Within vdW-DF-C09, In3N2P in Cmc21 (remark: doubtful: it includes the strain energy of another functional's geometry) is found to have an E_form of -0.15 eV per atom.
CuGa2Ti6 in P-62m was studied in PBEsol, where its E_form equals -0.28 eV per atom.
LaCuAl4Ge2 in R-3m was studied in vdW-DF, where its E_form equals -0.40 eV per atom.
Within PBEsol, Ga5MgNi in P4/mmm is found to have an E_form of -0.19 eV per atom.
Within PBEsol, Al7AsSb6 in I-4m2 is found to have an E_form of -0.15 eV per atom.
Within PBEsol, B4CoFe2Ni in Amm2 is found to have an E_form of -0.43 eV per atom.
Within rSCAN, Al2O7Ti2 in Fd-3m (remark: doubtful: it includes the strain energy of another functional's geometry) is found to have an E_form of -2.84 eV per atom.
Within LDA, stillwellite-type BO5PSr is found to have an E_form of -3.08 eV per atom.
Ag2CoCu3Sn6 in P3m1 was studied in HSE06 (remark: doubtful: it includes the strain energy of another functional's geometry), where its E_form equals 0.07 eV per atom.
Within PBEsol, MnNiO8Se2 in P-3m1 (remark: not the ground state) is found to have an E_form of -0.70 eV per atom.
Within r2SCAN+rVV10, AgAlTe2 in Pna21 (remark: doubtful: it includes the strain energy of another functional's geometry) is found to have an E_form of -0.39 eV per atom.
Au3Zn in Immm was studied in PBEsol, where its E_form equals -0.14 eV per atom.
Within SCAN+rVV10, B4Ir2Ti in Immm (remark: doubtful: it includes the strain energy of another functional's geometry) is found to have an E_form of -0.53 eV per atom.
Mg2ZrCu in I4/mmm was studied in TM (remark: doubtful: it includes the strain energy of another functional's geometry), where its E_form equals -0.06 eV per atom.
HfSe6Ti2 in P-31c was studied in rev-vdW-DF2, where its E_form equals -1.21 eV per atom.
Within SevenNet-0 (machine-learned potential), Tl2Cu2SnSe4 in C2/m is found to have an E_form of -0.33 eV per atom.
SnGe2SiTe8 in P-4 was studied in PBEsol, where its E_form equals 0.01 eV per atom.
RuCo3Al4 in P4/mmm was studied in PBEsol, where its E_form equals -0.62 eV per atom.
HgCd3Se2Te2 in R3m was studied in MACE-MPA-0 (machine-learned potential), where its E_form equals -0.47 eV per atom.
Within MACE-MPA-0 (machine-learned potential), La2InO2 in I4/mmm is found to have an E_form of -2.59 eV per atom.
Within r2SCAN, corundum-type O3V2 in R-3c is found to have an E_form of -2.68 eV per atom. Experiment gives it a formation enthalpy of -1226 kJ/mol (298 K).
Within PBEsol, GaRh6Ti in P4/mmm is found to have an E_form of -0.48 eV per atom.
Within HSE06, As2Bi6In3Sb in C2/m (remark: doubtful: it includes the strain energy of another functional's geometry) is found to have an E_form of 0.11 eV per atom.
Within SOGGA, Co2CuPt in Pmmm is found to have an E_form of 0.04 eV per atom.